Computed values

According to binary-encounter-Bethe (BEB) theory on G0W0 levels//ωB97X-D3(BJ), gaseous SnF (name: tin monofluoride) (remark: not checked against measurements) has a total electron-impact ionization cross section at 8 eV of 0.194 Å², a total electron-impact ionization cross section at 10 eV of 0.660 Å², a total electron-impact ionization cross section at 12 eV of 1.05 Å², a total electron-impact ionization cross section at 15 eV of 1.76 Å², a total electron-impact ionization cross section at 20 eV of 2.96 Å² and a total electron-impact ionization cross section at 30 eV of 4.39 Å².
According to HISS, hydrogen interstitial (H_i) in amorphous Ga-Zn oxide with Ga:Zn = 1:2 (156-atom sample no. 4, Fermi level at the conduction band minimum, against ½H2) (remark: a learned potential made the glass; not checked against measurements; includes a lasting rearrangement of the glass) has a formation energy of the charge -1 defect at its most stable site as an OH group with two electrons trapped alongside of -0.17 eV.
At the HSE06 level, Ti on the Hf site adjacent to F on the O site in ordered Hf<sub>0.5</sub>Zr<sub>0.5</sub>O<sub>2</sub> in Pc, #7 (polar orthorhombic phase, Hf and Zr in alternate (001) planes, charge -1, spin 1, on the O site with 2 Hf and 1 Zr at a mean 2.11 Å, about C1 symmetry, nucleus: F with 1 Ti at 2.19 Å, 1 Hf at 2.23 Å, 1 Zr at 2.24 Å and 1 O at 2.47 Å, part of the defect, 2.19 Å from the atom with the most spin) (remark: in a test radical the isotropic part was over 25% off the all-electron value) shows an a<sub>iso</sub>(¹⁹F) of -3.45 MHz and a ¹⁹F dipolar hyperfine coupling T (A∥ = A<sub>iso</sub> + 2T) of -3.13 MHz.
According to TASK, N substituting for O near the a-Al<sub>2</sub>O<sub>3</sub>/a-InGa<sub>3</sub>Zn<sub>2</sub>O<sub>8</sub> interface (6.3 Å into the amorphous InGa3Zn2O8 from interface 1, at a site bonded to 1 Ga + 2 In + 1 Zn) (remark: one site in one model; not converged with the cell's size; the same calculation in HSE06 missed its lab check) has an effective correlation energy U (negative for negative-U behavior), charge state 0 of 0.27 eV.
At the DD-PBE0 on HSE06 geometries level, Fe on Ga's site next to interstitial Be in wurtzite GaN in P63mc (charge +1, spin 2, about Cs symmetry, nucleus: Be with 3 N at 1.65 to 1.77 Å, 1 Fe at 2.24 Å and 4 Ga at 2.27 to 2.61 Å, part of the defect, 2.24 Å from the atom with the most spin) shows an isotropic hyperfine coupling constant for ⁹Be of 0.43 MHz, a ⁹Be dipolar HFC constant A<sub>dip</sub> (A∥ = A<sub>iso</sub> + 2A_dip) of -0.80 MHz, a ⁹Be quadrupole coupling constant of 1.76 MHz and a spin-up minus spin-down electron count in the atom's Voronoi cell of -0.004 electrons.
At the HISS level, W on Ga's site with added H near the interface of amorphous Al2O3 on β-Ga2O3(-201) (2.3 Å into the β-Ga2O3 from interface 1) (remark: one site in one model; a metastable level in HSE06; the passivant doesn't stay bonded at the defect; its depth differs with its charge; not checked against measurements) shows an E(+2/+1) − E<sub>V</sub>(β-Ga<sub>2</sub>O<sub>3</sub>) of 4.93 eV and an E(+1/0) − E<sub>V</sub>(β-Ga<sub>2</sub>O<sub>3</sub>) of 5.18 eV.
According to HSE06 on r2SCAN geometries, an O atom (neighbours Ga at 1.93 Å (which has 4 O), Zn at 1.95 Å (4 O), In at 2.14 Å (6 O); 2.53 Å from the defect) at an O vacancy holding one H (charge -1; as H on metal; the missing O was bonded to 1 In, 1 Ga and 1 Zn; nearest metals Zn at 1.5 Å, Ga at 1.8 Å, In at 2.0 Å, Ga at 2.7 Å and Zn at 3.5 Å) in amorphous indium gallium zinc oxide with an atomic ratio of In:Ga:Zn = 2:1:1 (remark: such values missed their lab check; a learned potential made the glass; the structure isn't a minimum in HSE06; it may ionize in a larger cell; metals trap two of the electrons, and in HSE06 such forms are almost never as stable as charge +1) has a ¹⁷O quadrupolar coupling constant C_Q of 4.38 MHz and an electric-field-gradient (EFG) asymmetry η of 0.30.
According to HSE06, an interstitial Ta atom in ordered Ga<sub>0.875</sub>Al<sub>0.125</sub>As in F-43m, #216 (an ordered alloy) has a closest tantalum–gallium distance, charge state +2 of 2.68 Å, a closest tantalum–gallium distance, charge state +1 of 2.54 Å and a closest tantalum–gallium distance, charge state 0 of 2.52 Å.
At the LC-ωPBE-D3(BJ)/SMD//B3LYP-D4 level, oxidation of the Si-Si bond of cluster-model SiGe, SiF<sub>3</sub>-Si(GeH<sub>3</sub>)<sub>3</sub>, by peracetic acid (PAA) in water (3 further explicit waters, etchant at 1 mol/L, multistep oxidation) (remark: this method missed its lab check; the change with temperature is unreliable) shows a log10 of the reaction rate per bond in 1/s from the Eyring equation at 80 °C with 1 M etchant of 1.8.
According to HSE06-D3(BJ)//r2SCAN+rVV10, the reaction N-SiH2(NH2)* + NH3 → N-SiH(NH2)2* + H2 (co-reactant's ligand exchange; following N-H* + SiH2(NEt2)2 → N-SiH2(NEt2)* + HNEt2 and then N-SiH2(NEt2)* + NH3 → N-SiH2(NH2)* + HNEt2; the grafted Si is bonded to one NH of the surface) on β-Si<sub>3</sub>N<sub>4</sub>(0001) with respective NH<sub>2</sub> and NH surface densities of 6.0 and 6.0 nm⁻² (1.50 nm² cell) (remark: not checked against measurements) has a ΔE<sub>ads</sub> of the pre-reaction complex (negative when bound) of -0.41 eV, a ΔE from infinitely separated reactants to infinitely separated products of -0.43 eV, a ΔE<sub>rxn</sub> (separated reactants → separated products, best site found) of -0.51 eV, a ΔE<sub>rxn</sub> from separated reactants to products still adsorbed on the surface of -0.51 eV and a desorption energy of the gaseous byproduct of 0.08 eV.
At the PBEsol on rescaled r2SCAN geometries level, an unsupported (10-10) film with a thickness of 3.11 nm, made of Re (rhenium) in P6<sub>3</sub>/mmc, #194 (26 atomic layers, both faces Re-terminated and cut 0.80 Å above the next layer, 300 K, current along [0001]) (remark: not checked against measurements) shows a ballistic-limit G/W of 43.7 G₀/nm, a G<sub>ballistic</sub>/A of 1.09 ×10¹⁵ S/m², a ballistic conductance per unit area relative to bulk of 0.713 and a conductivity normalised by its bulk value at the same constant τ of 0.517.
According to TASK, the nitrogen vacancy with an added fluorine atom near the interface of Al<sub>2</sub>O<sub>3</sub> deposited on GaN(0001) (0.9 Å into the GaN from interface 2, the N face, (000-1), of GaN against Al2O3) (remark: one site in one model; shallow levels aren't counted) has a stable charge state at the VBM of GaN of 2 e and a stable defect charge state at E<sub>F</sub> = E<sub>C</sub> of GaN of 0.00 e.
At the HSE06 at r2SCAN's lattice level, O on the P site adjacent to Cd on the Ga site in GaP (gallium(III) phosphide) (charge -2, Cs symmetry) shows a mean bond length d_O–Ga from the defect O to its 2 nearest Ga atoms (64-atom host supercell, 1×1×1 k-mesh) of 1.864 Å.
At the PBEsol level, diffusion of Zn along the coincidence interface between Cu(111) and N-terminated TiN(111) (matched at 4:3 surface cells, rotated by 30°, TiN strained by -2.4% and -2.4%) (remark: the same calculation in r2SCAN missed its lab check; an idealized interface) shows a migration barrier of the Zn_Cu–V_Cu complex in the [-101] direction of 0.64 eV and a migration barrier of the Zn_Cu–V_Cu complex in the [1-21] direction of 0.64 eV.
According to DD-PBE0 on HSE06 geometries, a native Ga interstitial adjacent to N on the O site in β-gallia (charge +1, spin 1/2, on the O site with 3 Ga at a mean 1.87 Å, about Cs symmetry, nucleus: O with 3 Ga at 1.84 to 1.98 Å, 3.08 Å from the atom with the most spin, mean of 2 alike) (remark: this charge is never the stable one) has a Fermi contact hyperfine coupling a<sub>iso</sub> of ¹⁷O of -77.7 MHz, an A<sub>dip</sub>(¹⁷O) (A∥ = A<sub>iso</sub> + 2A_dip) of -12.0 MHz, an oxygen-17 quadrupole coupling constant (QCC) of 5.90 MHz and a spin-up minus spin-down electron count in the atom's Voronoi cell of 0.077 electrons.
At the harmonic transition-state theory on RPBE//rev-vdW-DF2 level, the reaction Ru(C2H5)Cp(CO)2* → Ru(C2H5)Cp(CO)* + CO* on Ru(0001) precovered with 5.0 O per nm² (1.59 nm² cell) (remark: may be too fast, as any rise to the separated fragments isn't counted; the reactant is unbound in this method, so this means little) shows a log10 k<sub>fwd</sub> (s⁻¹) at 200 °C of 12.6, a log10 k<sub>fwd</sub> (s⁻¹) at 300 °C of 12.6 and a log10 k<sub>fwd</sub> (s⁻¹) at 400 °C of 12.7.
At the HSE06 at r2SCAN's lattice level, Si on Hf's site next to a vacancy of O in HfO2 in Pca21 (charge 0, at a 3-fold site of O, C1 symmetry, atom: the defect's Si, with 3 O as neighbours) shows an ω<sub>E</sub> (stiffest axis, all other atoms clamped) of 456 cm-1.
At the HISS + transition-state theory with a kT/h prefactor level, the •Si≡O3 defect near the interface of SiO<sub>2</sub> on Si-strained Si<sub>0.75</sub>Ge<sub>0.25</sub>(110) (4.3 Å into the amorphous SiO2 from interface 2, total charge 0, reaction: Si-H + HF → Si-F + H2) (remark: one path at one site in one model; the products have a lower arrangement; not checked against measurements) shows a log10 k_−1 (k_−1 in s⁻¹, reverse step, ZPE-corrected) at 125 °C of -20.9 and a log10 k_−1 (k_−1 in s⁻¹, reverse step, ZPE-corrected) at 400 °C of -6.9.
According to DD-PBE0 on HSE06 geometries, Mn on the B site in cubic boron nitride (charge -1, spin 5/2, about Td symmetry, nucleus: Mn with 4 N at 1.86 Å, part of the defect and with the most spin) (remark: not checked against measurements) has a C<sub>Q</sub>(⁵⁵Mn) of 0.00 MHz.
According to RPBE on r2SCAN geometries, Sb diffusing interstitially in TiSi<sub>2</sub> (titanium disilicide) in Cmcm, #63 (axes a < c < b) (remark: not checked against measurements) has a migration energy along [001] of 2.22 eV, an in-plane migration barrier, (010) plane of 2.29 eV, an upper bound on the migration barrier for three-dimensional diffusion of 3.60 eV and a dissolution energy of Sb at the rate-limiting saddle point (reference: bulk antimony) of 8.16 eV.
At the RPBE//rev-vdW-DF2 level, CHCNH* on Al/Cu-terminated η2-CuAl(001), Miller indices in the b < c < a setting (remark: the same calculation in rev-vdW-DF2 missed its lab check) shows a formation energy taking CH<sub>4</sub>(g), NH<sub>3</sub>(g) and H<sub>2</sub>(g) as reference states of 3.56 eV.
At the HSE06 on r2SCAN geometries level, an O atom (bonded to 1 In and 3 Zn; 2.96 Å from the defect) at an O vacancy holding one H (charge +1; as H on metal; the missing O was bonded to 4 Zn; nearest metals Zn at 1.9 Å, Zn at 2.0 Å, Zn at 2.0 Å, Zn at 2.6 Å and In at 3.0 Å) in amorphous In-Zn-O with In:Zn = 1:5 (remark: such values missed their lab check; a learned potential made the glass) shows a ¹⁷O quadrupolar coupling constant C_Q of 2.53 MHz.
According to r2SCAN, BeO (beryllia) in P6<sub>3</sub>mc, #186 (wurtzite structure, in shear on (10-10) along [-12-10], other stresses relaxed) has a shear force per unit deformed area at 1.4% shear strain of 2.31 GPa, a shear force per unit deformed area at 3.5% shear strain of 5.75 GPa, a shear force per unit deformed area at 7% shear strain of 11.2 GPa, a shear force per unit deformed area at 10.5% shear strain of 16.2 GPa, a shear force per unit deformed area at 14% shear strain of 20.4 GPa and a shear force per unit deformed area at 17.5% shear strain of 23.8 GPa.
According to r2SCAN+rVV10, the etch step F2(g) → F (on a further Si) + F (on its neighbour Si and a further Si), with the surface's Si-Si parted (the first reaction of F2 near the Si-Si back bond of (*Si)3SiF) on Si(111) with a full layer of F, one on each top Si atom (1.15 nm² cell) (remark: this method missed its lab check on barriers; a structure isn't fully relaxed; another bond may react more easily) has a transition-state energy relative to the separated reactants of 0.08 eV.